First-principles data

We ran HSE06+BSE on Br<sub>3</sub>F (Cmc2<sub>1</sub>) (at 4 GPa) and found that its electron–hole binding energy of the lowest direct excitonic state is 0.955 eV.
When ordered Hf<sub>0.25</sub>Ti<sub>0.75</sub>C (Cmmm) is calculated with DFT (PBEsol), the mean density of states in a window of roughly ±0.2 eV centred on E<sub>F</sub> is 0.149 states/eV per atom, the Hill shear modulus is 185.6 GPa, the Hill Young's modulus E<sub>H</sub> is 449.6 GPa, the ν<sub>VRH</sub> is 0.211, the aggregate compressional wave velocity V<sub>P</sub> is 8.325 km s⁻¹ and the transverse sound velocity v<sub>t</sub> of the polycrystalline aggregate is 5.038 km s⁻¹.
When ScLu<sub>3</sub>N<sub>2</sub>O<sub>3</sub> (Cm) is calculated with SevenNet-l3i5 (machine-learned potential), the formation energy from the elements is -2.68 eV per atom.
We ran vdW-DF-cx on Zr<sub>3</sub>HfGe<sub>2</sub>N<sub>2</sub> (P3m1) (same cell size and shape as HfZr<sub>3</sub>Sn<sub>2</sub>N<sub>2</sub>) and found that its mean density of states in a window of roughly ±0.2 eV centred on E<sub>F</sub> is 0.421 states/eV per atom.
When BaSrPt2Ga2 (P-3m1) is calculated with DFT (r2SCAN), the formation energy from the elements is -0.87 eV per atom.
When CaB<sub>2</sub>ZrO<sub>6</sub> (R-3c) is calculated with hybrid DFT (HSE06) (remark: without LO-TO splitting), the ω<sub>max</sub>(Γ) is 1265 cm⁻¹.
We ran PET-OMat-S (machine-learned potential) on GaNbTiC (P-3m1) and found that its formation energy from the elements is -0.67 eV per atom.
When Ti2ZnSn (I4/mmm) is calculated with MACE-MPA-0 (machine-learned potential), the Hill shear modulus is 58.95 GPa, the Hill Young's modulus E<sub>H</sub> is 150.8 GPa, the elastic constant C<sub>11</sub> is 159.6 GPa, the elastic constant C<sub>12</sub> is 80.49 GPa, the elastic constant C<sub>13</sub> is 94.22 GPa and the elastic constant C<sub>33</sub> is 171.4 GPa.
We ran DFT (r2SCAN) on Al<sub>3</sub>Ge (Fm-3m) (remark: doubtful: the k-mesh, or the interpolation on it, may be too coarse) and found that its mean density of states in a window of roughly ±0.2 eV centred on E<sub>F</sub> is 0.352 states/eV per atom and its ⟨v<sub>F</sub>⟩ is 13.63 10⁵ m/s.
We ran mBEEF on Ag<sub>3</sub>AuTi<sub>2</sub> (P4mm) (same cell size and shape as Sc<sub>2</sub>AuAg<sub>3</sub>) and found that its mean density of states in a window of roughly ±0.2 eV centred on E<sub>F</sub> is 0.631 states/eV per atom, its spin polarisation near the Fermi level is 41.46 % and its largest local magnetic moment (spin contribution) is 0.832 μB.
When GdNbO4 (I41/amd) (on the lattice of GdVO4) is calculated with SOGGA, the magnetization M is 1.17 μB/atom.
We ran DFT (LDA) on Zr<sub>3</sub>SiSe (Cmcm) (remark: doubtful: it includes the strain energy of another functional's geometry) and found that its formation energy from the elements is -0.91 eV per atom.